DFT results

[r²SCAN on r²SCAN+rVV10 geometries] bare Cu2O(111), surface Cu atom (bonded to O, and to O of the adsorbate; 0.6 Å below the adsorbate-free surface's top heavy atom; one of 2 alike) beside reacted hexafluoroacetylacetone (enol) (split into C5HF6O2 (on Cu) and H (on O)), coverage 0.81 per nm² (remark: another termination may be more stable; the surface is metastable, as it has a lower form; includes a rearrangement of the slab; other products may be lower): ground-state QTAIM charge of Cu = 0.61 e, Bader charge of Cu with the core hole (hole charge included) = 1.17 e, spread of the Cu 2p3/2 initial-state shifts across like atoms (highest minus lowest) = 0.16 eV
[r²SCAN on r²SCAN+rVV10 geometries] adsorbate-free Cu(100), surface Cu atom (bonded to 8 Cu, and to C and Mo of the adsorbate; 0.1 Å above the adsorbate-free surface's top heavy atom; one of 4 alike) beside reacted Mo(CO)6 (split into C5MoO5 (on Cu) and CO (on Cu)), adsorbed at a surface density of 0.99 × 10¹⁴ per cm² (remark: other products may be lower): ground-state QTAIM charge of Cu = 0.04 e, Bader charge of Cu with the core hole (hole charge included) = 0.53 e
[DFT-r2SCAN] Mo₃Si (space group Pm3̄n), point defect Cu_Mo: Cu Bader charge = -0.06 e, Cu magnetic moment = 0 Bohr magnetons, relaxation volume ΔV_rel = -1.7 Å3, minimum Cu-Mo distance = 2.46 Å, minimum Cu-Si distance = 2.67 Å